formula & space group & system & functional & result \\
\hline
In$_3$Au$_2$P$_5$ & P4/mmm & - & WC+SOC & density of electronic states g(E) within roughly 0.2 eV on either side of the Fermi level 0.454 states/eV per atom \\
La2ScInO6 & P21/c & at 6 GPa & r²SCANh & computed lowest direct band-gap energy E$_{dir}$ 5.467 eV \\
SbGa$_3$S$_4$Te$_2$ & Cm & - & PET-MAD-S 1.6 (machine-learned potential) & lowest optical phonon frequency at Γ (imaginary shown as negative) -50.72 cm^-1 \\
KU2S6 & Immm & - & MACE-MPA-0 (machine-learned potential) & lowest optical phonon frequency at Γ (imaginary shown as negative) 54.35 cm^-1 \\